Simulation summary

| Compound | Space group | Method | Result |
|---|---|---|---|
| Sc2SiTe5 | P-1 | r2SCAN+rVV10 | magnetic moment per atom 0.00 μ_B/atom |
| BaMo2O6 | Cmce | r2SCAN meta-GGA | calculated density 5.62 g/cc; signed distance to the hull of all other phases (positive above) 69 meV/atom; cohesive energy of the solid 5.85 eV per atom; density of states at the Fermi energy 0.33 per eV per atom |
| CuGe2Sb2 | R3 | r2SCAN+rVV10 | magnetic moment per atom 0.00 μ_B/atom |
| Sr3Cu2WO9 | P-3m1 | r2SCAN+U | calculated smallest valence-to-conduction band separation at the same k-point 0.97 eV |
| Ba8Sc2Cr4Hf5Ge2V2O20 | P4/mmm | r2SCAN meta-GGA | shear modulus of elasticity 75 GPa; elastic modulus (E) 187 GPa |
| InAl3As4 | P-43m | HSE06 hybrid DFT | magnetic moment per atom 0.00 μ_B/atom |
| Cu4MnFeO6 | Cm | r2SCAN+U | magnetic moment per atom 0.00 μ_B/atom |
| Y2Th2Cr8Al5GeC6 | Amm2 | r2SCAN meta-GGA | shear modulus of elasticity 95 GPa; elastic modulus (E) 227 GPa |